{"formula": "substitutional silicon (Si_Hf) near the interface in an amorphous HfO₂-on-InGaZn₄O₇ stack, both layers amorphous", "case": "2.5 Å into the amorphous HfO2 from interface 1, at a site bonded to 7 O", "xc": "HSE", "remark": "one site in one model; a metastable level; includes a wider rearrangement of the stack; not converged with the cell's size; this method missed its lab check; includes rebonding", "vertical charge transition level above the VBM of amorphous InGaZn₄O₇ (charge +1 → 0) [eV]": 3.11, "relaxation energy after the vertical transition from charge +1 to 0 [eV]": 1.75, "vertical charge transition level above the VBM of amorphous InGaZn₄O₇ (charge 0 → +1) [eV]": 0.32, "relaxation energy after the vertical transition from charge 0 to +1 [eV]": 1.04, "ΔQ = (Σ mi ΔR_i²)^½ between charge states +1 and 0 [amu^½ Å]": 13.2}
{"formula": "interstitial Ag near the a-Al₂O₃/a-InGaZn₄O₇ interface", "case": "0.1 Å into the amorphous InGaZn4O7 from interface 1, bonded to 4 O at charge +3, bonded to 4 O + 1 Zn at charge +1", "xc": "HSE", "remark": "one site in one model; the glass itself may hold the carrier; includes a wider rearrangement of the stack; the defect moves or rebonds away from this site; not converged with the cell's size; its depth differs with its charge; includes rebonding", "vertical charge transition level above the VBM of amorphous InGaZn₄O₇ (charge +2 → +1) [eV]": 2.39, "relaxation energy after the vertical transition from charge +2 to +1 [eV]": 1.48, "vertical charge transition level above the VBM of amorphous InGaZn₄O₇ (charge +1 → +2) [eV]": -0.18, "relaxation energy after the vertical transition from charge +1 to +2 [eV]": 1.09, "ΔQ = (Σ mi ΔR_i²)^½ between charge states +2 and +1 [amu^½ Å]": 26.0}